Q: What does rev-vdW-DF2 give for AlH(CH<sub>3</sub>)Cl* on Al/Cu-terminated η2-CuAl(001), Miller indices in the b < c < a setting?
A: The zero-point energy change on adsorption (ΔZPE) is 0.05 eV, the Bader charge on the adsorbate (net) is -0.45 e, the ΔΦ<sub>ads</sub> at an area of 1.23 nm² per adsorbate is 0.11 eV and the highest harmonic vibrational frequency of the adsorbate is 3019 cm^-1.